DFT results

* ionizing collision of an electron with a free AlBr2I molecule producing AlBr2 + I⁺ + 2e: B2GP-PLYP-D3(BJ)//ωB97X-D3(BJ) (remark: not checked against measurements) thermochemical threshold energy at 0 K 13.65 eV
* the gas-phase dissociative electron attachment e⁻ + ZnS → Zn + S⁻: B2GP-PLYP-D3(BJ)//ωB97X-D3(BJ) (remark: not checked against measurements) thermochemical threshold energy at 0 K -0.65 eV
* NH2⁻ formation from Cu(NH2)2 by gas-phase DEA with loss of neutral Cu(NH2): ωB97M-V//ωB97X-D3(BJ) (remark: not checked against measurements; the double hybrid and the other functionals disagree) thermochemical threshold energy at 0 K 1.98 eV
* gas-phase dissociative electron attachment e⁻ + W(OMe)3 → W(OMe)2⁻ + OCH3: B2GP-PLYP-D3(BJ)//ωB97X-D3(BJ) (remark: not checked against measurements) thermochemical threshold energy at 0 K 3.79 eV
* reaction HO2(g) + e⁻ → O2⁻(g) + H(g), parent molecule: hydroperoxyl radical: PBE0-D3(BJ)//ωB97X-D3(BJ) (remark: not checked against measurements) thermochemical threshold energy at 0 K 1.67 eV
* gas-phase dissociative electron attachment e⁻ + Y(iPr-fmd)2 → Y(iPr-fmd) + iPr-fmd⁻, iPr-fmd: N,N'-diisopropylformamidinato: ωB97M-V//ωB97X-D3(BJ) (remark: not checked against measurements) thermochemical threshold energy at 0 K 2.66 eV
* Cl⁻ + RhCl2⁺ ion-pair channel of gas-phase RhCl3 under electron impact: PBE0-D3(BJ)//ωB97X-D3(BJ) (remark: not checked against measurements; a ground state's spin is unsure) thermochemical threshold energy at 0 K 8.48 eV
* H⁻ + AlH(NH2)⁺ ion-pair channel of gas-phase AlH2(NH2) under electron impact: CCSD(T)//ωB97X-D3(BJ) (remark: not checked against measurements) thermochemical threshold energy at 0 K 9.80 eV